When the Si_{P} defect in Ag3Sn2Ge3P6 in I-43m is calculated with hybrid DFT (HSE06), the (0/−) CTL above the VBM is 0.02 eV and the (0/−) CTL below the CBM is 0.48 eV. We ran hybrid DFT (HSE06) on the Na_{i} defect in Na2PtH6 in Fm-3m and found that its (+/0) CTL above the VBM is 4.48 eV and its (+/0) CTL below the CBM is 0.13 eV. We ran r2SCAN+rVV10 with HSE06 band edges on the V_{Te} defect in Zn2TeSe in R3m and found that its (2+/0) CTL above the VBM is 0.54 eV, its (2+/0) CTL below the CBM is 1.00 eV, its (0/2−) CTL above the VBM is 1.49 eV and its (0/2−) CTL below the CBM is 0.05 eV. We ran hybrid DFT (HSE06) on Li on Ho's site in Li3HoSb2 in P-3m1 (remark: further charges may be stable; 4f levels left out) and found that its (0/−) CTL above the VBM is 0.00 eV, its (0/−) CTL below the CBM is 0.14 eV, its (−/2−) CTL above the VBM is 0.02 eV and its (−/2−) CTL below the CBM is 0.12 eV. When the N_{S} defect in Ca2P2S6 in P2_1/c (4e Wyckoff site, (x, y, z) = (0.08, 0.19, 0.93)) is calculated with r2SCAN with HSE06 band edges, the (+/0) CTL above the VBM is 0.78 eV, the (+/0) CTL below the CBM is 3.44 eV, the (0/−) CTL above the VBM is 1.14 eV and the (0/−) CTL below the CBM is 3.09 eV. When Ta on Tb's site in TbTaO4 in C2/c is calculated with DD-RSH-CAM (remark: 4f levels left out), the (2+/+) CTL above the VBM is 4.42 eV, the (2+/+) CTL below the CBM is 2.55 eV, the (+/0) CTL above the VBM is 5.60 eV and the (+/0) CTL below the CBM is 1.37 eV. When interstitial Ba in BaY2Te4 in Pnma is calculated with r2SCAN+rVV10 with HSE06 band edges (remark: further charges may be stable), the (2+/+) CTL above the VBM is 1.30 eV, the (2+/+) CTL below the CBM is 0.11 eV, the (+/0) CTL above the VBM is 1.38 eV and the (+/0) CTL below the CBM is 0.03 eV. When B vacancy in Sr2BN2F in Pnma is calculated with r2SCAN with HSE06 band edges, the (2+/+) CTL above the VBM is 0.89 eV, the (2+/+) CTL below the CBM is 2.85 eV, the (+/0) CTL above the VBM is 2.45 eV, the (+/0) CTL below the CBM is 1.29 eV, the (0/−) CTL above the VBM is 2.78 eV and the (0/−) CTL below the CBM is 0.96 eV.